Computed values

Compound; Space group; Case; Theory; Remark; Result
ZrSiO4; I41/amd; P on Si's site next to interstitial H, charge 0, Cs symmetry, local vibrational mode: the 3rd highest of 5, a bend or wag of H across its bond to P; RPBE at r2SCAN's lattice; may lie within the host's longitudinal optical band; harmonic vibrational frequency 1078 cm⁻¹
pristine copper (100) substrate; -; "Cl atom (bonded to B, and to Cu of the surface; one of 2 alike) of intact adsorbed BCl3, θ = 0.99 nm⁻²"; PBEsol ΔSCF on r2SCAN+rVV10 geometries; not checked against measurements; Cl 2p3/2 BE shift (after adding the work function of the surface without adsorbates, reference: Cl attached to B in BCl3 vapor) -2.97 eV